Calculated properties

Mg3CdO4 (Cm) was studied in MACE-MPA-0 (machine-learned potential), where its lowest optical phonon frequency at Γ (imaginary shown as negative) equals 64.17 1/cm.
rutile GeO2 was studied in DFT (r2SCAN), where its lowest optical phonon frequency at Γ (imaginary shown as negative) equals 166.1 1/cm.
ScInCu2O4 (P2/m) (fixed Cu2InAlO4 cell) was studied in DFT (PBEsol), where its lowest optical phonon frequency at Γ (imaginary shown as negative) equals -35.13 1/cm, its average electronic part of the relative permittivity equals 5.917 and its isotropically averaged refractive index n(λ → ∞) equals 2.432.
Pb4SnTe5 (C2/m) was studied in GFN1-xTB (tight binding), where its lowest optical phonon frequency at Γ (imaginary shown as negative) equals 46.90 1/cm.